We ran LDA on a sheet of B12Mg (remark: doubtful: it includes the strain energy of another functional's geometry) and found that its formation energy is 1.12 eV/atom.

We ran GGA-PBEsol on Cu6InSn (space group P-6m2, hexagonal) and found that its formation energy is -0.01 eV/atom.

When BrCl4Cs2IRh (space group I4mm, tetragonal) is calculated with GGA-PBEsol, the formation energy is -1.23 eV/atom.

When PdS2SeSi (space group C2/m, monoclinic) is calculated with OFR2 (remark: doubtful: it includes the strain energy of another functional's geometry), the formation energy is -0.54 eV/atom.

When AuPd3Sn6 (space group R-3m, rhombohedral) is calculated with r²SCAN, the formation energy is -0.34 eV/atom.

We ran LDA on 2H-TaTe2 (space group P6_3/mmc, hexagonal) and found that its formation energy is -0.33 eV/atom.

When Fe4MnPd3 (space group P4/mmm, tetragonal) is calculated with PET-OMat-S (machine-learned potential), the formation energy is -0.01 eV/atom.

We ran GGA-PBEsol on AlNbPt2 (space group Fm-3m, cubic) and found that its formation energy is -0.61 eV/atom.

When CoPS3 (space group C2/m, monoclinic) is calculated with r2SCAN+rVV10, the formation energy is -0.37 eV/atom.

When Mg4Pd3Zn (space group R-3m, rhombohedral) is calculated with LAK (remark: doubtful: it includes the strain energy of another functional's geometry), the formation energy is -0.50 eV/atom.

When CrFe2Rh (space group I-4m2, tetragonal) is calculated with GGA-PBEsol (remark: doubtful), the formation energy is 0.01 eV/atom.

We ran GGA-PBEsol on O8V3W (space group Immm, orthorhombic) and found that its formation energy is -2.38 eV/atom.

When N6SiW5 (space group P3m1, trigonal) is calculated with HSE, the formation energy is -0.14 eV/atom.

When IrNi3Y2 (space group R-3m, rhombohedral) is calculated with PET-OMat-S (machine-learned potential), the formation energy is -0.56 eV/atom.

We ran OFR2 on GeSbTi6 (space group Pm-3, cubic) and found that its formation energy is -0.40 eV/atom.

When B13P2 (space group R-3m, rhombohedral) is calculated with GGA-PBEsol, the formation energy is 0.09 eV/atom. In experiments on it, the formation enthalpy is -167 kJ/mol (298 K).